double perovskite Sr2MgMoO6 in I4/m; r²SCAN; mean atoms-in-molecules (AIM) charge on Sr 1.64 e; mean atoms-in-molecules (AIM) charge on Mg 1.76 e; mean atoms-in-molecules (AIM) charge on Mo 2.87 e; mean atoms-in-molecules (AIM) charge on O -1.32 e
In1 Rh2 Sb1 Ta2 in I-42d; r²SCAN; ⟨V_Bader⟩(Ta) 16.2 Å³; ⟨V_Bader⟩(Rh) 21.1 Å³; ⟨V_Bader⟩(In) 19.6 Å³; ⟨V_Bader⟩(Sb) 22.3 Å³
Ba5 P2 in C2/c; r2SCAN+rVV10; worst-axis ρ0λ 117 ×10⁻¹⁶ Ω m²; spin polarization of the current 96 %
Ga1 Ge2 Ta5 in I4/mcm; r²SCAN; calculated bandgap energy 0.00 eV